Compound; Symmetry; Case; Theory; Remark; Result
NiPt intermetallic; P3m1, trigonal; (11-20) surface, thickness t = 6.7 Å; r²SCAN; -; "DOS near EF (about ±0.2 eV) 0.695 states/eV per atom; spin polarisation of the electronic states near the Fermi level -42.45 %; largest atomic spin magnetic moment 1.255 Bohr magnetons"
Fe4Rh5Cu intermetallic; P4/mmm, tetragonal; -; GGA-PBEsol; -; lowest Γ-point phonon frequency excluding acoustic modes (imaginary reported as negative) 75.09 cm⁻¹
ScAuSn intermetallic; P6_3mc, hexagonal; (10-10) surface, thickness t = 11.8 Å; HSEsol; -; theoretical E_gap 0.00 eV
Hf4 S5 Se3; P3m1, trigonal; niobium-on-hafnium substitution (NbHf) (site 2 of 4), 1 out of 12; r2SCAN+rVV10; doubtful; theoretical max. energy gap near EF 0.250 eV
Mg1 Se4 Si1 Tl2; I-42m, tetragonal; -; TASK; -; electron effective mass m* 0.35 m₀
platinum silver sulfide Pt2AgS3; P-3m1, trigonal; -; r²SCAN; -; "cell length a 7.097 Å; c 5.153 Å"
Y2PtAl; P4/mmm; neutral Al vacancy, 32-atom cell; r²SCAN; -; DOS near EF (about ±0.4 eV) 0.481 states/eV per atom
Rb2TeO2F4; I4/m; (101) surface, 15.3 Å film; HISS+SOC; -; theoretical smallest valence-to-conduction band gap at the same k-point 6.430 eV
SrGeP2O8; C2/m; Si substituting for P, 1 in 8; r²SCAN; -; "cell spin magnetic moment 1 Bohr magnetons; largest atomic spin magnetic moment 0.556 Bohr magnetons"
Al2 As1 In3 Sb4; Imm2, orthorhombic; neutral antimony-site vacancy (VSb) (site 3 of 4), 30-atom simulation cell; r2SCAN+D4; doubtful: the moment doesn't fit the electron count, so bands are partly filled on this k-mesh; theoretical energy gap between occupied and unoccupied states 0.000 eV
yttrium rhenium silicide YRe4Si2; P4_2/mnm, tetragonal; (0 0 1) surface, thickness t = 4.1 Å; HSE12s; -; electron work function 4.46 eV
RbInW2O8; P-3m1; -; DFT-LDA; -; "theoretical max. energy gap near EF 4.511 eV; theoretical energy gap between occupied and unoccupied states 4.511 eV"
yttrium copper sulfide YCuS2; Pnma, orthorhombic; (1 0 0) surface, thickness t = 6.6 Å; PET-OMAD-S (machine-learned potential); -; γ_surf 0.55 J/m2
Mn4GaAl; Cmmm; -; GGA-PBEsol; -; lowest Γ-point phonon frequency excluding acoustic modes (imaginary reported as negative) 201.1 cm⁻¹
barium iron phosphide BaFeP; P4/nmm, tetragonal; (1 0 0) surface, thickness t = 5.7 Å; r²SCAN; -; net spin moment 0.86 Bohr magnetons per atom
KTaO3; R-3; (11-20) surface, 10.9 Å film; MS0; -; electron affinity 1.71 eV
IrCuZnGa intermetallic; I-4m2, tetragonal; (1 0 0) surface, thickness t = 9.5 Å; r²SCAN; -; electron work function 4.53 eV
NiAs-type AlP(10-10) surface; -; thickness t = 15.5 Å; HSE; -; DOS near EF (about ±0.2 eV) 0.110 states/eV per atom
B2 VRu; Pm-3m, cubic; lutetium-on-vanadium substitution (Lu_V), Lu doping level: 6.25%; HSE; -; DOS near EF (about ±0.4 eV) 0.901 states/eV per atom
Ni3Ti-type TiPt3; -; lead-on-platinum substitution (PbPt) (site 1 of 2), 1 out of 24; HSE; -; DOS near EF (about ±0.4 eV) 0.360 states/eV per atom
φ-AgIn2; -; sodium-on-indium substitution (NaIn), 1 out of 16; HSE; doubtful: it includes the strain energy of another functional's geometry; substitution energy -0.20 eV
P1 Se3 Te4 Y8; R-3m, rhombohedral; neutral tellurium-on-yttrium antisite defect (TeY) (next to 3 Se and 3 Te), 32-atom simulation cell, with respect to the elemental phases; optPBE-vdW; doubtful: it includes the strain energy of another functional's geometry; E_form 2.40 eV
delafossite CuAlO2; R-3m, rhombohedral; nickel-on-aluminum substitution (NiAl), 1 out of 7; r2SCAN+rVV10; -; substitution energy 5.32 eV
In4 S1 Se1; C2/m, monoclinic; -; PET-OMAD-S (machine-learned potential); -; "Voigt–Reuss–Hill shear modulus 18.07 GPa; isotropic Young's modulus in the Voigt–Reuss–Hill (VRH) scheme 47.02 GPa; frequency of the highest optical mode at Γ in the computed cell 149.1 cm⁻¹; Hill-averaged Poisson ratio 0.301; polycrystalline longitudinal sound velocity 3.159 km s⁻¹; transverse sound velocity vt of the polycrystalline aggregate 1.687 km s⁻¹"